Calculated properties

r2SCAN+rVV10 run on bare Ru(0001), reaction Hf(MeCp)2Me(OMe) → C14H19HfO* + H* (by C-H scission; Hf(MeCp)2Me(OMe) = methoxo(methyl)bis(methylcyclopentadienyl)hafnium) at a full inhibitor layer of 3-hexyne (bound by hexyne → C6H9* + ½ H2; 3.2 per nm²), 1.57 nm² cell (remark: not checked against measurements) finished: ETS − E(separated reactants) = 1.33 eV, barrier height measured from the adsorbed state = 2.06 eV, ΔETS = ETS(with inhibitor) − ETS(without inhibitor), best site on each surface = 3.65 eV
PBE0-D3(BJ)//ωB97X-D3(BJ) run on the gas-phase dissociative ionization e⁻ + TiCpH2 → TiH2⁺ (rearranged) + Cp + 2 e⁻ (remark: not checked against measurements) finished: reaction threshold energy from thermochemistry at 0 K = 10.89 eV
r2SCAN-D4//ωB97X-D3(BJ) run on gas-phase bond fission of SiClBr₃ yielding SiBr₃ + Cl (remark: not checked against measurements) finished: bond strength (BDE, 0 K) = 4.35 eV
ωB97M(2)//PBE0-D3(BJ) run on the gas-phase reaction cyclo[CH2CH2CH2CH2CH2CH2CHCH] → cyclo[CH2CH2CH2CHCHCH2CHCH] + H2 (remark: not checked against measurements) finished: ΔH_298K of reaction = 111.8 kJ/mol
r2SCAN+rVV10 run on low-density SiO₂ glass, one triplet O2 molecule, closest guest–host pair O···O at 3.04 Å, in one cell's bottleneck centred 3.41 Å from the nearest atom of the glass without the guest (remark: the glass is a bond-switching model; the search can miss sites where the gas takes an electron or reacts; the top is approximate, as no saddle converged) finished: length of the diffusive jump over the energy barrier = 0.9 Å, maximum displacement of any glass atom between the initial and final states of the hop = 0.0 Å, ΔE‡ for that one hop from the shallower to the deeper site (coarser settings) = 0.00 eV, single-hop migration barrier from the deeper site (coarser settings) = 0.04 eV
RPBE//r2SCAN+rVV10 run on fluorinated monoclinic HfO2(-111), with 18.3 F per nm², reaction Hf* + F* + HBr(g) → HfBr* + HF(g) at a top Hf atom (originally bonded to already come out onto the surface, 6.3 Å from its site, and has 6 F), in a rebuilt form of the surface, 1.31 nm² cell (remark: not checked against measurements; the surface has many rebuilt forms, and lower ones may exist; the surface is metastable, as it has a lower form) finished: reaction energy of ligand uptake = -0.04 eV
PBEsol run on cobalt (P6₃/mmc), randomly distributed Si_Co substitutional defects, defect-to-lattice-site ratio 12.0:100, initial spin moments aligned parallel finished: estimated relative weight of Co states in the Fermi-level PDOS = 99 %, estimated relative weight of Si states in the Fermi-level PDOS = 1 %
r²SCAN run on low-density non-crystalline InGaZnO₄ (mass density 5.53 g/cm³), O atom (bonded to 2 In, 1 Ga and 1 Zn; 2.57 Å from the defect) at an O vacancy holding one H (charge +1; as H on metal; the missing O was bonded to 2 In, 1 Ga and 1 Zn; nearest metals Ga at 1.8 Å, In at 2.2 Å, In at 2.6 Å, Zn at 3.6 Å and Zn at 3.7 Å) (remark: such values missed their lab check; a learned potential made the glass; includes a lasting rearrangement of the glass) finished: C_Q (e²qQ/h) of ¹⁷O = 3.42 MHz, η (EFG) = 0.38
r2SCAN-D4//ωB97X-D3(BJ) run on the gas-phase dissociation CBrI2 → CBrI + I (remark: not checked against measurements) finished: bond strength (BDE, 0 K) = 1.91 eV
HSE06 on r2SCAN geometries run on amorphous In-Ga-Zn oxide (In:Ga:Zn = 3:1:1), Zn atom (bonded to 4 O; to 5 O without the defect; 2.08 Å from the defect) at an O vacancy (charge 0; the missing O was bonded to 2 In and 1 Zn; nearest metals In at 2.0 Å, Zn at 2.1 Å, In at 2.6 Å, In at 2.7 Å and Ga at 3.4 Å) (remark: such values missed their lab check; a learned potential made the glass; it may ionize in a larger cell) finished: C_Q (e²qQ/h) of ⁶⁷Zn = -14.7 MHz
harmonic transition-state theory on optB88-vdW//rev-vdW-DF2 run on reaction Ni(CH3CH(CH3)NCHCHNC(CH3)CH3)(iPr-dad)* → Ni(iPr-dad)* + CH3CH(CH3)NCHCHNC(CH3)CH3* on Ni/Si-terminated NiSi(111), iPr-dad: 1,4-diisopropyl-1,4-diazabutadiene (remark: the same calculation in rev-vdW-DF2 missed its lab check on barriers; close to its periodic image, so may depend on the cell's size; the barrier may be far too high, as the path may not begin at the reactant's lowest pose; no saddle was found on the path) finished: log10 of the forward rate constant in s⁻¹ at 200 °C = 1.9, log10 of the forward rate constant in s⁻¹ at 300 °C = 3.5, log10 of the forward rate constant in s⁻¹ at 400 °C = 4.6
HSE06 on r2SCAN geometries run on amorphous Ga2O3, Ga atom (neighbours O at 1.84, 1.87, 1.90, 2.00 and 2.10 Å; nearest metal Ga at 2.91 Å; 1.99 Å from the defect) at an O vacancy (charge +1; the missing O was bonded to 3 Ga; nearest metals Ga at 1.7 Å, Ga at 2.0 Å, Ga at 2.3 Å, Ga at 3.1 Å and Ga at 3.2 Å) (remark: not checked against measurements; a learned potential made the glass; this method's Ga and In couplings were 30 to 70% too small in two measured radicals; the isotropic part lacks core polarization; this form is never the stable one in HSE06) finished: Fermi contact term of the ⁶⁹Ga nucleus = 74.0 MHz, smallest-magnitude principal component of the ⁶⁹Ga HFC tensor = 64.0 MHz, ⁶⁹Ga HFC tensor principal value of intermediate magnitude = 65.0 MHz, ⁶⁹Ga hyperfine tensor eigenvalue of greatest magnitude = 94.0 MHz
PBE0-D3(BJ)//ωB97X-D3(BJ) run on H-loss channel forming BH₂⁻ in DEA to gaseous BH₃ (remark: not checked against measurements; a ground state's spin is unsure) finished: reaction threshold energy from thermochemistry at 0 K = 3.91 eV
r2SCAN on r2SCAN+rVV10 geometries run on BPSG with an atomic ratio B:P:Si = 3:2:14 (modeled as Si₂₈B₆P₄O₇₅), reaction P-O + HF → P-F + H-O of one molecule with one P-O bond, at a representative 1.57 Å P–O bond, attacked P coordinated by 4 O, leaving O by 1 P and 1 Si, P–O–Si angle 134° (remark: the same calculation in r2SCAN+rVV10 missed its lab check on reaction energies; the glass is a bond-switching model) finished: E(product) − E(empty glass) − E(free molecule) = -0.13 eV
a mean-field microkinetic model on optB88-vdW//rev-vdW-DF2 (worse than guessing on published processes) run on thermal ALD of IrAl on Al/Ir-terminated IrAl(110) from Ir(C2H4)2Cp, then Al(N(CH3)2)3, then H2, doses: 10 Pa for 2 s then 100 Pa for 10 s then 100 Pa for 10 s, with 5 s purges (remark: this model missed its lab check; the model has no sink for the precursor's carbon, so any that stays limits growth) finished: T_low of the atomic layer deposition window, scanned from 50 to 400 °C = 300 °C
HSE06 on r2SCAN+rVV10 geometries run on tetragonal (P42/nmc) ZrO2 with Sr on 3.12% of the cation sites and compensating vacancies on 1.56% of the O sites, clamped to the polar phase's (111) plane at -3% biaxial strain, in its own lowest orientation, one quasi-random Zr31SrO63 cell (remark: the same calculation in r2SCAN+rVV10 missed its lab check; the tetragonal cell is distorted, and is tetragonal only on average) finished: relative energy with respect to the ferroelectric Pca2_1 film = -50.7 meV per formula unit
optB88-vdW//rev-vdW-DF2 run on the reaction Al(CH3CH(CH2)CH3)3* → Al(CH3CH(CH2)CH3)2* + CH3CH(CH2)CH3* on Al/Ni-terminated NiAl(110) precovered with 3.0 (Cp) per nm², 1.64 nm² cell (remark: the same calculation in rev-vdW-DF2 missed its lab check on clean surfaces' barriers; the barrier may be too high, as the path starts above the reactants' lowest state; the saddle has no imaginary mode on a rigid slab) finished: transition-state energy referenced to the vapour-phase reactant = 0.28 eV
HSE06 (partly with r2SCAN force constants) + T-matrix and Boltzmann transport run on zinc-blende GaAs (F-43m), interstitial Fe, neutral, 2 unpaired electrons, 1e20 defects/cm³ (remark: the same calculation in r2SCAN missed its lab check; leaves out scattering by the defect's spin or reorientation) finished: phononic thermal conductivity kph at 200 K = 44.4 W m-1 K-1, phononic thermal conductivity kph at 400 K = 24.3 W m-1 K-1, phononic thermal conductivity kph at 600 K = 16.7 W m-1 K-1
LDA on rescaled PBEsol geometries run on molybdenum disilicide, [11̄1] step on the (110) surface, C11b structure, unreconstructed, one layer high, from the vicinal (4 3 -1) surface with terraces 13.7 Å wide, second lowest-energy edge termination in PBEsol at midway chemical potentials, whose least coordinated atom is Si with 5 neighbours, with 1 more Si atom per period than the crystal and its terraces would have (remark: the same calculation in r2SCAN+rVV10 missed its lab check) finished: step formation energy per period at chemical potentials midway between the elemental limits = 769 meV, E_step per unit length (μ midway between the pure-element limits) = 170.9 meV/Å, E_step per period (Mo-rich, μ_Mo = μ of pure Mo) = 1205 meV, E_step per period (Si-rich, μ_Si = μ of pure Si) = 333 meV
ωB97M-V//ωB97X-D3(BJ) run on gaseous Mg(OH)⁻, anion of: hydroxomagnesium finished: ground-state multiplicity = 1
r2SCAN + Landauer transport run on silicon at the Σ5 [001](310) symmetrical tilt grain boundary in fcc rhodium, sitting substitutionally on Rh positions, solute excess counted as 1.09 solute atoms per nm² (remark: this method missed its lab check on pure metals' clean boundaries; may not be converged) finished: additional specific resistance due to the solute = 0.010 fΩ m², ASR (area-specific resistance) = 0.535 fΩ m², R̄ = 55.8 %, Landauer conductance per unit area = 1.044 ×10¹⁵ S/m²
HSE06 on r2SCAN geometries run on indium gallium oxide (amorphous, 1 In per 1 Ga), In atom (neighbours O at 2.03, 2.12, 2.13, 2.23 and 2.29 Å; nearest metal Ga at 3.09 Å; 2.73 Å from the defect) at interstitial H (charge +1; as a hydroxyl; nearest metals Ga at 2.4 Å, In at 2.7 Å, In at 2.8 Å, Ga at 3.1 Å and Ga at 3.3 Å) (remark: such values missed their lab check, which had only other elements; a learned potential made the glass) finished: ¹¹⁵In quadrupolar coupling constant C_Q = -164 MHz, η (EFG) = 0.60
harmonic transition-state theory on rev-vdW-DF2 run on surface reaction CH₃NH_ads → CH₃N_ads + H_ads on single-crystal W(110) (remark: this method missed its lab check on barriers) finished: log10 of the forward rate constant in s⁻¹ at 200 °C = 10.5, log10 of the forward rate constant in s⁻¹ at 300 °C = 11.0, log10 of the forward rate constant in s⁻¹ at 400 °C = 11.4, log10 of the reverse rate constant in s⁻¹ at 300 °C, per site at unit coverages = 0.0
RPBE//rev-vdW-DF2 run on conversion of cyclo[CCH₂CHCHCHCHCHCH]* to cyclo[CCH₂CCHCHCHCHCH]* + H* over PtSi(011) (Si-terminated, axes chosen so that b < a < c) (remark: not checked against measurements) finished: ΔEr (each adsorbed species calculated separately) = 0.27 eV